Calculated properties

rev-vdW-DF2 gives WOCl4 adsorbed on the bare (111) facet of Ir (molecular adsorption, coverage 0.98 nm⁻²) (remark: partly dissociated, with a bond stretched by over 18%; at best metastable, as a reacted form is lower in r2SCAN+rVV10) a shortest W_ads–Ir_surf bond distance of 2.52 Å.